compound  space group  case  functional  density of states N(E) averaged over approximately EF ± 0.4 eV [states/eV per atom]  spin polarization near the Fermi level [%]  largest atomic spin magnetic moment [μ_B]
FeIr3  P4/mmm  Bi substituting for Ir (site 2 of 2), 1 in 24  HSE06  0.627  -2.33  3.640